Calculated properties

At the HSE06 level, the BeTlCl3(110) surface (C2/m) (t_film = 13.5 Å) shows an E_surf of 0.08 J/m².